Calculated properties

According to PBEsol, the Cd_In defect (site 2 of 3) in orthorhombic Sr₂RhPd₃In₄ in C222, orthorhombic (1/12 substitution) has a substitution energy E_sub of 0.4 eV. At the PET-OMat-S (machine-learned potential) level, tetragonal Ni₈Sb in I4/mmm, tetragonal shows a V/N of 12 Å³/atom. At the r2SCAN level, the neutral Liᵢ defect in monoclinic Zn₂Ti₃O₈ in C2/m, monoclinic (26-atom supercell) (remark: doubtful) shows a total spin magnetic moment of the cell of 1 μ_B. According to vdW-DF-cx, monoclinic Cs₂Li₃I₅ in C2/m, monoclinic (remark: doubtful: it includes the strain energy of another functional's geometry) has a ΔHf of -1.9 eV/atom. According to PBEsol, the Cd_Zr defect in monoclinic zirconia (1/8 substitution) has a total spin magnetic moment of the cell of 2 μ_B and a maximum spin magnetic moment on a single atom of 0.383 μ_B. At the PBEsol level, Fe substituting for Cu in chalcopyrite CuGaTe2 in I-42d (1 in 8) shows a total spin magnetic moment of the cell of 3 μ_B and a maximum spin magnetic moment on a single atom of 2.574 μ_B. At the r2SCAN level, the neutral V_Rh defect (8-fold site) in tetragonal Rh₃CuAl₂ in P4/mmm, tetragonal (pure-element reservoirs, 24-atom supercell) shows a defect formation energy of 1.6 eV. At the HSE06 level, the (11-20) surface of MgCd2HgTe4 in R3m (4.6 Å film) shows a mean nearest-neighbour distance of 2.745 angstrom, a slab thickness between the outermost nuclei of 2.828 angstrom and a shortest nearest-neighbor distance of 2.717 angstrom.